Within CCSD(T)//ωB97X-D3(BJ), the formation of IrH(NH2)Cl(CO)3 from IrCl(CO)3 and NH3 by gas-phase oxidative addition (remark: the same calculation in ωB97M-V missed its lab check on activation energies; its basis overbinds saddles with such heavy atoms, so the barrier is probably too low) is found to have an activation enthalpy ΔH‡ at 298 K for the singlet pathway from isolated reactants of 166.2 kJ/mol.

Within ωB97M(2)//PBE0-D3(BJ), the gas-phase reaction W(OiPr)5 → WH(OiPr)4 + Me2CO (remark: not checked against measurements; the saddle lies below the separated products) is found to have an enthalpy of activation at 298 K (one step) of 156.8 kJ/mol.